With HSE06, we obtain for Be on Al's site in alpha-Al2O3 (space group R-3c) (charge -1, Be relaxed off the site) a Be–O distance for the 3 nearest O atoms among the neighbors of Be and of its initial site of 1.62 Å, a Be–O bond-stretching force constant k (3 closest O among the neighbours of Be and of its original site) of 6.4 eV/Å², a beryllium–oxygen separation for the 4th to 6th nearest O atoms in the combined coordination environment of Be and its original site of 2.48 Å and a radial force constant for the 4th to 6th shortest Be–O contacts (counting O atoms neighbouring Be or its unrelaxed site) of -2.3 eV/Å².

Calculations on a Be-on-Hf substitution (BeHf) in baddeleyite-type hafnium oxide (q = -2, Be displaced from the lattice site on relaxation, similar to a vacancy–interstitial complex) with PBEsol yield a shortest Be–O distance among the neighbors of Be and of its initial site of 1.54 Å, a Be–O stretching force constant for the nearest O among the neighbors of Be and of its initial site of 12.2 eV/Å², an interatomic distance from Be to its 2nd nearest O among the neighbours of Be and of its original site of 1.55 Å, a longitudinal force constant between Be and the 2nd nearest of the O atoms neighboring it or its starting site of 10.4 eV/Å², an interatomic distance from Be to its 3rd nearest O among the neighbours of Be and of its original site of 1.59 Å and a Be–O bond-stretching force constant (3rd closest O atom among the neighbours of Be and of its original site) of 8.0 eV/Å².

Calculations on Be on Ga's site in beta-Ga2O3 (space group C2/m) (tetrahedral Ga site, charge -1) with r2SCAN yield a distance between Be and its 2 nearest O neighbours of 1.65 Å, a k_stretch(Be–O) for the 2 nearest O atoms of 4.3 eV/Å², a Be–O distance (3rd nearest O atom) of 1.68 Å, a Be–O stretching force constant for the 3rd nearest O atom of 3.0 eV/Å², an interatomic distance r(Be–O) to the 4th closest O atom of 1.84 Å and a bond-stretching force constant k between Be and its 4th closest O atom of -1.5 eV/Å².

Calculations on a Be-on-In substitution (BeIn) in indium gallium zinc oxide (ZnInGaO4) (space group R3m, No. 160) (off-center beryllium in the -1 charge state, ordered host model) with PBEsol (remark: its small supercell probably lowers the symmetry) yield a Be–O distance for the 3 nearest O atoms among the neighbors of Be and of its initial site of 1.65 Å, a Be–O bond-stretching force constant k (3 closest O among the neighbours of Be and of its original site) of 5.0 eV/Å², a beryllium–oxygen separation for the 4th to 6th nearest O atoms in the combined coordination environment of Be and its original site of 2.82 Å and a radial force constant for the 4th to 6th shortest Be–O contacts (counting O atoms neighbouring Be or its unrelaxed site) of -1.3 eV/Å².